ScZr4Fe5In5 intermetallic (R3m, rhombohedral); GGA-PBE; magnetic moment per atom: 0.06 Bohr magnetons per atom
ordered Hg0.5Cd0.5S (P63mc, hexagonal), strained +2.25% in shear between [0001] and [11-20]; LDA (remark: doubtful: the gap is so narrow that the bands may be crossed or inverted); calculated minimum direct band gap: 0.036 eV